Relaxed structures from a DFT study of Ga on Si's site next to S on C's site in SiC (P63mc); 4H polytype, on the hexagonal site of C and the hexagonal site of Si

They can include metastable forms, forms that only their symmetry keeps from distorting, and reference structures, such as a clean host or a free molecule. Many lattices were held, and may come from another functional. Learned potentials proposed many of the starting structures, and made any amorphous part.

A supercell with the defect (79 C, 1 Ga, 1 S and 79 Si atoms, net moment 1 μB), relaxed in HSE06:
160
Lattice="-6.1558 10.6622 0 7.6948 -2.6655 -10.0772 -12.3116 -5.3311 0" pbc="T T T"
Si -0.006 -5.321 -10.075
Si -1.537 -2.66 -10.075
Si 7.687 -2.66 -10.076
Si 1.534 -2.637 -10.071
Si 4.622 -2.632 -10.073
Si -3.071 -0.005 -10.075
Si 0.018 -0.007 -10.067
Si 1.567 2.659 -10.067
Si 0.01 5.339 -10.071
Si 3.071 5.329 -10.075
Si -4.843 2.541 -9.978
Si -1.255 2.506 -9.952
Si -3.082 5.63 -9.962
C -6.155 -5.324 -8.189
C -3.077 -5.329 -8.189
C -7.692 -2.665 -8.187
C -4.614 -2.658 -8.189
C -1.539 -2.661 -8.189
C 1.537 -2.655 -8.182
C 4.62 -2.657 -8.187
C -9.236 0.003 -8.186
C -6.165 -0.002 -8.19
C -3.072 0.009 -8.192
C 0.006 -0.003 -8.18
C 3.074 0.005 -8.19
C -10.778 2.669 -8.187
C -7.704 2.664 -8.191
C -4.64 2.656 -8.15
C 1.554 2.67 -8.177
C -6.152 5.338 -8.192
C -0.002 5.334 -8.184
C -1.518 2.661 -8.137
C -3.075 5.358 -8.142
Si -4.62 -6.217 -7.559
Si -3.077 -3.551 -7.562
Si -6.154 -3.549 -7.559
Si -0.004 -3.542 -7.556
Si -7.702 -0.893 -7.554
Si -4.618 -0.877 -7.568
Si -1.532 -0.89 -7.558
Si 4.612 -0.884 -7.568
Si -9.244 1.779 -7.556
Si 3.083 1.779 -7.551
Si -7.692 4.443 -7.569
Si -4.621 4.449 -7.55
Si 1.542 4.443 -7.554
Si -0.005 7.116 -7.554
Si 1.534 -0.886 -7.548
Si -6.185 1.763 -7.533
Si -3.077 1.777 -7.545
Si 0.031 1.764 -7.541
Si -1.535 4.45 -7.539
Si -3.078 7.142 -7.537
C -7.72 -6.228 -5.686
C -9.235 -3.554 -5.656
C -6.158 -3.551 -5.664
C -3.082 -3.552 -5.668
C -10.776 -0.887 -5.658
C -7.699 -0.888 -5.659
C -4.62 -0.86 -5.689
C -1.546 -0.886 -5.661
C 1.53 -0.888 -5.656
C -12.319 1.78 -5.659
C -9.24 1.779 -5.66
C -6.165 1.776 -5.653
C -3.078 1.785 -5.659
C -10.777 4.445 -5.665
C -7.677 4.432 -5.69
C -4.616 4.443 -5.663
C -1.537 4.447 -5.654
C -6.161 7.109 -5.661
C 0.005 1.774 -5.647
C -3.087 7.114 -5.649
Si -6.19 -5.346 -5.067
Si -4.618 -2.626 -5.069
Si -9.205 5.317 -5.068
Si -10.77 -2.664 -5.032
Si -7.695 -2.666 -5.037
Si -1.545 -2.664 -5.041
Si -12.31 0.005 -5.033
Si -9.237 0.002 -5.036
Si -6.16 0.004 -5.038
Si -3.08 0.01 -5.04
Si -0.006 -0.001 -5.032
Si 3.067 -0.001 -5.038
Si -10.778 2.671 -5.039
Si -7.698 2.667 -5.037
Si -4.619 2.668 -5.04
Si -1.534 2.67 -5.035
Si -6.152 5.331 -5.041
Si -3.078 5.333 -5.037
Si -4.626 8 -5.033
Si -1.548 7.998 -5.038
C -4.616 -2.531 -3.209
C -6.164 0.018 -3.15
C -4.614 2.67 -3.154
C -12.428 5.269 -3.206
C -9.122 5.273 -3.21
C -6.133 5.332 -3.151
C -3.074 5.327 -3.15
C -9.262 -5.331 -3.148
C -10.772 -2.662 -3.143
C -7.695 -2.664 -3.143
C -12.309 0.005 -3.146
C -9.234 0.004 -3.145
C -3.07 0.027 -3.15
C -0.011 0.001 -3.144
C -13.868 2.649 -3.147
C -10.776 2.673 -3.145
C -7.686 2.657 -3.149
C -1.534 2.676 -3.147
C -7.7 7.999 -3.148
C -4.626 7.996 -3.145
Ga -10.774 6.225 -2.826
Si -7.718 -4.452 -2.539
Si -10.788 -4.441 -2.52
Si -12.308 -1.77 -2.517
Si -9.233 -1.773 -2.517
Si -6.154 -1.752 -2.539
Si -3.079 -1.75 -2.539
Si -13.854 0.881 -2.521
Si -10.771 0.895 -2.518
Si -7.693 0.894 -2.518
Si -4.618 0.898 -2.524
Si -1.538 0.904 -2.519
Si -12.335 3.548 -2.538
Si -15.4 3.553 -2.523
Si -9.215 3.552 -2.538
Si -6.149 3.555 -2.522
Si -3.076 3.556 -2.52
Si -7.675 6.212 -2.539
Si -4.605 6.219 -2.519
Si -6.163 8.887 -2.517
C -10.788 -4.435 -0.623
C -12.308 -1.769 -0.622
C -9.233 -1.772 -0.621
C -6.178 -1.744 -0.63
C -13.849 0.879 -0.625
C -10.768 0.893 -0.623
C -7.693 0.894 -0.62
C -4.617 0.9 -0.626
C -1.533 0.905 -0.623
C -12.327 3.529 -0.625
C -9.221 3.524 -0.633
C -15.398 3.555 -0.625
C -6.145 3.555 -0.626
C -3.074 3.556 -0.624
C -13.887 6.223 -0.626
C -7.652 6.233 -0.63
C -4.6 6.221 -0.623
C -9.21 8.918 -0.627
C -6.157 8.89 -0.62
S -10.751 6.229 -0.548
Si -13.847 -2.654 0.001
Si -10.776 -2.659 0
Si -15.385 -0.005 0.001
Si -12.305 0.002 0
Si -13.876 2.641 -0.001
Si -4.612 2.671 -0.002
Si -15.429 5.326 -0.001
